Computed values

Compound  Symmetry  System  Functional  Remark  Surface energy γ [J m-2]
PtAl  P4/mmm  (110) surface, 4.5 Å film  EAM (force field)  -  1.2
Cd2SeTe  P3m1  (11-20)-oriented surface, 8.9 Å thin film  MACE-MPA-0 (machine-learned potential)  -  0.2
MnP-type tungsten phosphide  -  (001)-oriented surface, 6.2 Å thin film  r2SCAN meta-GGA  -  2.3
4H-zinc sulphide  P63mc  (10-10)-oriented surface, 10.0 Å thin film  PBEsol+D3  doubtful: it includes the strain energy of another functional's geometry  0.9
CuIn2  C2/m  (010) surface, 8.9 Å film  DFT (PBE)  -  0.4
BeTiB  P-6m2  (11-20)-oriented surface, 8.2 Å thin film  PET-OMAD-S (machine-learned potential)  -  3.5
ferroelectric lithium niobate  -  (11-20)-oriented surface, 7.6 Å thin film  DFT-LDA  -  1.5
GaAlO3  R-3  (10-11)-oriented surface, 8.1 Å thin film  SevenNet-l3i5 (machine-learned potential)  -  1.6
rock-salt PbTe  Fm-3m  (001) surface, 13.1 Å film  PBE+SOC  doubtful: it includes the strain energy of another functional's geometry  0.1
In2Ga3As5  C2  (100)-oriented surface, 9.2 Å thin film  DFT (PBEsol)  -  0.8
Li2Ag2Cl3Br  R3m  (11-20)-oriented surface, 5.7 Å thin film  DFT (PBEsol)  -  0.3
orthorhombic magnesium silicon nitride  -  (010)-oriented surface, 9.7 Å thin film  DFT (PBEsol)  -  2.1
TlAs  F-43m  (110)-oriented surface, 9.0 Å thin film  DFT (PBEsol)  doubtful: it includes the strain energy of another functional's geometry  0.4
Ba6SiGeI4  Fdd2  (010)-oriented surface, 7.1 Å thin film  PW91  doubtful: it includes the strain energy of another functional's geometry  0.3
HfPtSi2  Pmn21  (100)-oriented surface, 4.1 Å thin film  PET-OMAD-S (machine-learned potential)  -  1.4
CuZnS2  P3m1  (11-20)-oriented surface, 3.8 Å thin film  r2SCAN meta-GGA  doubtful: it includes the strain energy of another functional's geometry  0.4